First-principles data

dicobalt hexacarbonyl tert-butylacetylene adsorbed on bare Ru(0001), intact molecule, surface coverage 0.63 nm^-2
functional: r2SCAN+rVV10
remark: partly dissociated, with a bond stretched by over 18%
largest change in C–H bond distance upon adsorption: 0.107 Å

Ta(NtBu)(NEt2)3 adsorbed on bare C54-TiSi2(001), intact molecule, surface coverage 0.64 nm^-2
functional: r2SCAN+rVV10
remark: partly dissociated, with a bond stretched by over 18%; the thin slab distorts; the surface is metastable, as it has a lower form; at best metastable, as a reacted form is lower in r2SCAN+rVV10; a bond of the surface opens
largest change in C–H bond distance upon adsorption: -0.018 Å

BMe3 adsorbed on bare NiSi(010), in the setting Pnma, whose b is the shortest axis, intact molecule, surface coverage 0.89 nm^-2
functional: r2SCAN+rVV10
remark: the thin slab distorts; the surface is metastable, as it has a lower form
largest change in C–H bond distance upon adsorption: 0.045 Å